[phonons at Γ and the response to a field (r²SCAN)] antifluorite Mg2Ge (Fm-3m), temperature: 600, bands: hse06, carriers: electrons, doping: 19: DC dielectric constant specified in the AMSET settings = 19.6, effective energy of the polar optical phonons = 33 meV
[phonons at Γ and the response to a field (r²SCAN)] ScSe2 (C2/m): DC dielectric constant specified in the AMSET settings = 17.9, effective energy of the polar optical phonons = 34 meV
[phonons at Γ and the response to a field (r²SCAN+rVV10)] CsPbAs (P6_3mc): DC dielectric constant specified in the AMSET settings = 12.6, effective energy of the polar optical phonons = 15 meV
[phonons at Γ and the response to a field (r²SCAN)] Pb3Cd2O8 (P6_3mc), temperature: 900, bands: hse06, carriers: electrons, doping: 19: DC dielectric constant specified in the AMSET settings = 13.2, effective energy of the polar optical phonons = 45 meV
[phonons at Γ and the response to a field (r²SCAN)] LuAgMgTe3 (R3m): DC dielectric constant specified in the AMSET settings = 19.5, effective energy of the polar optical phonons = 17 meV
[phonons at Γ and the response to a field (r²SCAN)] In4S3 (Pnnm), temperature: 600, bands: hse06, carriers: holes, doping: 19: DC dielectric constant specified in the AMSET settings = 24.0, effective energy of the polar optical phonons = 19 meV
[phonons at Γ and the response to a field (r²SCAN+rVV10)] CdAlSbSe (R3m), temperature: 600, bands: hse06, carriers: holes, doping: 19: DC dielectric constant specified in the AMSET settings = 10.8, effective energy of the polar optical phonons = 25 meV
[phonons at Γ and the response to a field (r²SCAN)] K2InGaSn4 (Cc), temperature: 600, bands: hse06, carriers: holes, doping: 19: DC dielectric constant specified in the AMSET settings = 22.9, effective energy of the polar optical phonons = 9 meV
[phonons at Γ and the response to a field (r²SCAN+rVV10)] Sn2GeTe3 (Cmc21), temperature: 600, bands: hse06, carriers: holes, doping: 19: DC dielectric constant specified in the AMSET settings = 37.4, effective energy of the polar optical phonons = 16 meV
[phonons at Γ and the response to a field (r²SCAN+rVV10)] Rb2LiSb (P63/mmc), temperature: 600, bands: hse06, carriers: holes, doping: 19: DC dielectric constant specified in the AMSET settings = 9.6, effective energy of the polar optical phonons = 17 meV
[phonons at Γ and the response to a field (r²SCAN+rVV10)] In4Se3S (P6_3mc): DC dielectric constant specified in the AMSET settings = 9.4, effective energy of the polar optical phonons = 29 meV
[phonons at Γ and the response to a field (r²SCAN)] MoSBr (F-43m), temperature: 900, bands: hse06, carriers: electrons, doping: 19: DC dielectric constant specified in the AMSET settings = 8.2, effective energy of the polar optical phonons = 22 meV
[phonons at Γ and the response to a field (r²SCAN)] InGaO3 (R-3), temperature: 300, bands: hse06, carriers: electrons, doping: 19: DC dielectric constant specified in the AMSET settings = 13.4, effective energy of the polar optical phonons = 71 meV
[phonons at Γ and the response to a field (r²SCAN)] scheelite-type bismuth arsenate, temperature: 900, bands: hse06, carriers: electrons, doping: 19: DC dielectric constant specified in the AMSET settings = 33.2, effective energy of the polar optical phonons = 47 meV
[phonons at Γ and the response to a field (r²SCAN+rVV10)] AgZnAuSiTe4 (I-4), temperature: 300, bands: hse06, carriers: electrons, doping: 19: DC dielectric constant specified in the AMSET settings = 14.4, effective energy of the polar optical phonons = 12 meV
[phonons at Γ and the response to a field (r²SCAN+rVV10)] CdSb2 (P2_1/c): DC dielectric constant specified in the AMSET settings = 15.4, effective energy of the polar optical phonons = 11 meV
[phonons at Γ and the response to a field (r²SCAN)] Sc3Hf2Pt2Au3Sn5 (Imm2), temperature: 300, bands: hse06, carriers: holes, doping: 19: DC dielectric constant specified in the AMSET settings = 19.5, effective energy of the polar optical phonons = 22 meV
[phonons at Γ and the response to a field (r²SCAN+rVV10)] CaPb4Se5 (I4/m), temperature: 600, bands: hse06, carriers: holes, doping: 19: DC dielectric constant specified in the AMSET settings = 75.5, effective energy of the polar optical phonons = 19 meV
[phonons at Γ and the response to a field (r²SCAN)] CdHfN2 (R-3m), temperature: 600, bands: hse06, carriers: holes, doping: 19: DC dielectric constant specified in the AMSET settings = 65.9, effective energy of the polar optical phonons = 72 meV
[phonons at Γ and the response to a field (r²SCAN+rVV10)] CuAsTeSe (Pnma), temperature: 600, bands: hse06, carriers: electrons, doping: 19: DC dielectric constant specified in the AMSET settings = 21.8, effective energy of the polar optical phonons = 17 meV
[phonons at Γ and the response to a field (r²SCAN)] Ag2AlBO4 (I-4): DC dielectric constant specified in the AMSET settings = 10.1, effective energy of the polar optical phonons = 51 meV
[phonons at Γ and the response to a field (r²SCAN+rVV10)] RbGaSb4 (Pnma), temperature: 300, bands: hse06, carriers: holes, doping: 19: DC dielectric constant specified in the AMSET settings = 12.6, effective energy of the polar optical phonons = 13 meV
[phonons at Γ and the response to a field (r²SCAN)] actinium phosphide (Fm-3m), temperature: 600, bands: hse06, carriers: electrons, doping: 19: DC dielectric constant specified in the AMSET settings = 45.0, effective energy of the polar optical phonons = 32 meV
[phonons at Γ and the response to a field (r²SCAN+rVV10)] Bi2Se2S (Pnma): DC dielectric constant specified in the AMSET settings = 68.6, effective energy of the polar optical phonons = 20 meV